Computed values

## tungsten carbide (P6̄m2, No. 187), WC-type phase, under pure shear stress on (0001) along [11̄00]
RPBE results
Cauchy shear stress at 1.4% shear strain: 4.08 GPa
Cauchy shear stress at 3.5% shear strain: 10.1 GPa
Cauchy shear stress at 7% shear strain: 19.7 GPa
Cauchy shear stress at 10.5% shear strain: 27.7 GPa
Cauchy shear stress at 12.2% shear strain: 30.7 GPa
Cauchy shear stress at 14% shear strain: 32.6 GPa

## clean TiO₂ anatase (101), ordered monolayer of the amine C12H27N (R-NH2 → RNH2*, R = dodecyl)
r2SCAN+rVV10 on rev-vdW-DF2 geometries results
remark: not checked against measurements; a small difference, which magnifies errors
incremental reaction energy per added molecule (2.58 → 3.45 nm⁻², negative if exothermic): -1.9 eV
incremental reaction energy per added molecule (3.45 → 5.17 nm⁻², negative if exothermic): -2.0 eV

## ZrSiO4 (I41/amd), La on Si's site, with the pure elements as reservoirs
r2SCAN with HSE06 band edges results
remark: not converged with the cell's size; not checked against measurements
formation energy with the Fermi level at midgap: 4.39 eV
ground-state defect charge for E_F − E_V = E_g/2: -1 e

## amorphous In-Ga-Zn oxide (In:Ga:Zn = 1:2:1), O atom (bonded to 2 In and 2 Ga at 1.93 to 2.33 Å), defect-free, quenched sample 3
LAK on r2SCAN geometries results
remark: such values missed their lab check; a learned potential made the glass; the sign means little, as η is near 1
C_Q (e²qQ/h) of ¹⁷O: -1.92 MHz

## gas-phase silylation reaction MoO₂Cl₂ + SiHCl₃ → MoO₂(SiCl₃)Cl + HCl
ωB97X-D3(BJ) results
Δ‡S at 298 K and 1 bar (singlet PES, referenced to separated reactants): -156.8 J/(mol K)
ZPE contribution to ΔH‡ relative to the separated reactants on the singlet surface: -7.1 kJ/mol

## o-Hf₀.₅Zr₀.₅O₂(100)/a-SiO₂ heterostructure, O atom (bonded to 2 Zr at 2.05 to 2.18 Å and 1 Hf at 2.06 Å; 2.5 Å from the defect's centre; 2.9 Å into the orthorhombic Hf0.5Zr0.5O2 from the interface) at an O vacancy (charge -2; 1.8 Å into the orthorhombic Hf0.5Zr0.5O2 from the interface) in a stack
PBEsol ΔSCF on HSE06 geometries results
remark: atoms' shifts narrowly missed their lab check; one small model of the interface; the alloy is an ordered stand-in
O 1s CLS vs. the same atom with the defect absent: 0.00 eV
O 1s initial-state shift referenced to the same atom without the defect: 0.02 eV
core-hole screening contribution to the O 1s shift with respect to the same atom in the absence of the defect: -0.02 eV

## amorphous In-Ga-Zn oxide (In:Ga:Zn = 4:2:3), O atom (neighbours In at 2.18 Å (which has 5 O), In at 2.20 Å (6 O), In at 2.28 Å (4 O), In at 2.30 Å (6 O); 5.05 Å from the defect) at an O vacancy (charge +1; the missing O was bonded to 2 In and 2 Zn; nearest metals In at 2.0 Å, Zn at 2.2 Å, Zn at 2.6 Å, In at 3.2 Å and In at 3.5 Å)
LAK on r2SCAN geometries results
remark: not checked against measurements; a learned potential made the glass; it may ionize in a larger cell; this form is never the stable one in HSE06
¹⁷O a_iso: -90.0 MHz
¹⁷O HFC tensor principal value of least magnitude: -82.0 MHz
oxygen-17 principal hyperfine parameter A of intermediate magnitude: -82.0 MHz
largest-magnitude ¹⁷O A-tensor principal component: -106 MHz

## alpha-quartz silica (P3₂21, No. 154), carbon–arsenic complex (C_O–As_Si), charge 0, spin 1/2, about C1 symmetry, nucleus: O with 2 Si at 1.60 to 1.61 Å, 2.87 Å from the atom with the most spin
PBEsol on HSE06 geometries results
isotropic ¹⁷O hyperfine constant A_iso: -3.22 MHz
uniaxial hyperfine constant b of the oxygen-17 nucleus (A∥ = a + 2b): -3.68 MHz
¹⁷O quadrupole coupling constant: -4.52 MHz
site spin magnetisation (Voronoi-cell integration): 0.023 electrons

## ordered Hf₀.₅Zr₀.₅O₂ (Cmmm, No. 65), silicon incorporated on the hafnium sublattice (Si_Hf)
r2SCAN results
remark: this charge state isn't settled
Bader charge of the Si atom in charge state +3: 3.33 e
Bader charge of the Si atom in charge state 0: 3.27 e
Bader charge of the Si atom in charge state -1: 3.22 e
Bader charge of the Si atom in charge state -2: 3.26 e

## Ti substituting for Al at the Σ3 (112)[11̄0] symmetric tilt grain boundary in RhAl with the CsCl structure, most open Al substitutional site, solute coverage 1/0.87 nm⁻²
r2SCAN results
remark: not checked against measurements
solute segregation energy, referenced to a substitutional site in bulk RhAl (negative values favour segregation): -0.22 eV

## gas-phase dissociation Ti(MeCp)I3⁻ → TiI3 + MeCp⁻
ωB97M-V//ωB97X-D3(BJ) results
remark: not checked against measurements; far from the other functionals
reaction energy for dissociation at 0 K: 4.45 eV

## Cu(111) (clean surface), tetrakis(tert-butoxo)hafnium adsorbed, cell footprint 1.48 nm²
transition-state theory on optB88-vdW//r2SCAN+rVV10 results
remark: not checked against measurements
Arrhenius E_a for molecular desorption at 250 °C: 1.28 eV
log10[k_des,mol (s⁻¹)] at 150 °C: 6.7
log10[k_des,mol (s⁻¹)] at 250 °C: 9.7
log10[k_des,mol (s⁻¹)] at 350 °C: 11.6
log10[k_des,mol (s⁻¹)] at 450 °C: 13.0